Simulation summary

PBEsol run on Sr4Nb3O10 (I4/mmm, No. 139), neutral Nb monovacancy (VNb) (site 1 of 2), calculated in a cell of 34 atoms finished: electronic DOS in a window of about ±0.4 eV centered on the Fermi energy = 0.044 states/eV per atom
PBEsol run on Pb3S2Br2 (C2/m, No. 12), (110) surface plane, slab thickness = 8.0 Å finished: VBM depth below vacuum = 5.51 eV
LAK run on SrMgIrO6 (P312, No. 149), neutral native Sr interstitial (Sr_i), 27 atoms per supercell, pure elements as reference (remark: doubtful: it includes the strain energy of another functional's geometry) finished: E_form = -5.79 eV
HSE06 run on RbBeI3 (C2/m, No. 12), (001) surface plane, slab thickness = 6.0 Å finished: computed E_gap = 5.01 eV
HSE06 run on Al3NP2 (Imm2, No. 44) finished: computed widest DOS gap near the Fermi level E_F = 1.074 eV, computed gap between the highest occupied and lowest unoccupied levels = 1.074 eV
vdW-DF3-opt1 run on Ba2Au3Ge (Pmm2) finished: electronic DOS in a window of about ±0.4 eV centered on the Fermi energy = 0.553 states/eV per atom
r²SCAN run on BaB2GeO6 (R-3, No. 148), N atom occupying an O lattice site (NO), 1-in-24 replacement finished: M_tot per cell = 1 Bohr magnetons, maximum local spin moment = 0.507 Bohr magnetons
r²SCAN run on IrIn (C2/m, No. 12) finished: volume per atom = 18.2 Å3/atom